First-principles data

PBEsol ΔSCF on HSE06+D3(BJ) geometries gives a Hf atom (bonded to 6 O at 2.04 to 2.29 Å; 3.4 Å from the defect's centre; 5.1 Å into the amorphous HfO2 from the interface) at interstitial H (charge +1; 6.7 Å into the amorphous HfO2 from the interface) in a stack of HfO₂ (amorphous) on WSe₂ (monolayer) (remark: atoms' shifts narrowly missed their lab check; one small model of the interface; includes a wider rearrangement of the stack; the frozen core made Hf's shifts 21% too large in test molecules) a Hf 4f BE shift vs. the same atom without the defect of 0.13 eV, an initial-state term of ΔEB(Hf 4f) relative to the same atom in the defect-free model of 0.14 eV and a final-state component of the Hf 4f CLS vs. the same atom in the defect-free cell of -0.01 eV. DFT-HSE06 gives N substituting for O near the SiO₂/Al₀.₂₅Ga₀.₇₅N interfaces on both polar faces (1.2 Å into amorphous SiO₂ from interface 2 (N face, (0001̄), of Al₀.₂₅Ga₀.₇₅N), site bonded to 2 Si) (remark: one site in one model) a spin-only total magnetic moment of the supercell, charge state +2 of 1 μB, a shortest bond length of the N atom, to N, charge state +2 of 1.370 Å, an IAO atomic charge of N for the defect in charge state +2 of -0.44 e and a peak single-atom spin from Hirshfeld population analysis, on N, in the +2 charge state of 0.50 μB. DFT-r2SCAN gives a Hᵢ-Al(Si) pair in beta-trisilicon tetranitride in #176 (μ_tot(q = 0) = 0 μB, μ_tot(q = -1) = 1 μB, q = 0 in a metastable atomic configuration) (remark: a lower electronic state was found; one charge is never the lowest (negative U); one vibration describes it poorly; such values missed their lab check) a Huang-Rhys parameter for charge state 0, from the relaxed geometry of charge state -1 of 14, an effective vibrational energy ħΩ of the charge 0 state along the 0/-1 configuration coordinate of 323 meV and an effective vibrational energy ħΩ of the charge -1 state along the 0/-1 configuration coordinate of 59 meV. r2SCAN+rVV10 predicts that an adatom of Br on free-standing monolayer 2H-MoSe2 (remark: not checked against measurements) has a binding energy of the free neutral atom to the sheet (positive if bound) of 0.86 eV. HSE06 ΔSCF on r2SCAN geometries predicts that the point defect Co(Si) in 4H-carborundum (4H polytype, charge +1, on the Si site with 4 C at 1.89 to 1.90 Å, atom: C with 1 Co at 1.88 Å and 3 Si at 1.91 Å, 1.9 Å from the defect) (remark: such values missed their lab check) has a C 1s XPS chemical shift vs. the equivalent site in the defect-free crystal of 0.89 eV and a C 1s BE shift referenced to the mean over C sites in the pristine host of 0.91 eV. DFT (LDA) gives Sn-alloyed polar Pca2₁ Hf₀.₅Zr₀.₅O₂ with Sn on 6.25% of cation sites ((111) layer under equibiaxial strain of 0%, one Hf₁₅Zr₁₅Sn₂O₆₄ special quasi-random cell, domain-wall-free polarization reversal through the tetragonal phase) (remark: not checked against measurements) an energy barrier for polarization reversal of 53.5 meV per formula unit, an energy of the switched state referenced to the as-built state, dopants staying on the same sites of 1.1 meV per formula unit and a half of the polarisation reversal 2P_s along the c-axis of 55.4 μC cm⁻². PBEsol on HSE06 geometries predicts that a V(Si)-V(Ge) pair in zinc-blende SiGe in #216 (an ordered alloy, charge +1, spin 1/2, about Cs symmetry, nucleus: Si with 4 Ge at 2.40 Å, 11.8 Å from the atom with the most spin) has a Voronoi spin population of the atom of 0.009 electrons. harmonic transition-state theory on RPBE//rev-vdW-DF2 gives the reaction CoCp(CO)2* → CoCp(CO)* + CO* on Si-terminated CoSi2(111) precovered with 6.1 I per nm² (surface cell area 1.49 nm²) (remark: the layer rearranges into a higher form than its reference, and a lower one may exist; the search may have missed a lower arrangement of the layer; may be too fast, as any rise to the separated fragments isn't counted) a log10 of the unblocked reaction probability per gas-surface encounter at 300 °C (no blocking by the layer) of -41.4. DFT-r2SCAN predicts that Nb hopping between interstitial positions in WN (tungsten mononitride) in #221 (remark: not checked against measurements; a lower path may be missing) has an Em along [001] of 6.77 eV, an upper limit on the migration energy for diffusion in all three dimensions of 7.56 eV and a formation energy of the highest transition state for Nb migration, referenced to bulk Nb of 6.14 eV. r2SCAN+rVV10 predicts that dicobalt hexacarbonyl tert-butylacetylene adsorbed on bare Si(100), with buckled dimers (p(2×2)) (coverage 0.42 per nm², intact) (remark: partly dissociated, with a bond stretched by over 18%) has a largest Δr(Co–Co) upon adsorption of 0.186 Å and a largest Δr(C–C) upon adsorption of 0.060 Å. DFT-r2SCAN gives S bound to the C vacancy in WC (tungsten monocarbide) in #187 (6 W and 8 C around the sulfur atom) (remark: not checked against measurements) an interstitial S–vacancy binding energy without zero-point correction (positive = attractive) of 7.68 eV and an interstitial S–vacancy binding energy including zero-point energy (positive = attractive) of 7.67 eV. DFT-HSE06 predicts that a V(Ga)-B(Ga) pair in zinc-blende gallium monoarsenide (charge 0, spin 3/2, about Cs symmetry, nucleus: As with 1 B at 2.13 Å and 2 Ga at 2.49 to 2.50 Å, with the most spin) (remark: the ground state is unsure; the isotropic part lacks core polarization; in a test radical the isotropic part was over 25% off the all-electron value) has a principal HFCC A(⁷⁵As), smallest in magnitude of 18.7 MHz, a principal HFCC A(⁷⁵As), intermediate in magnitude of 23.7 MHz and a ⁷⁵As A-tensor principal value A3 (ordered by increasing magnitude) of 211 MHz.